NaLaMo2O8 (space group I-4), P = 4 GPa by PBEsol -> calculated smallest direct gap 3.485 eV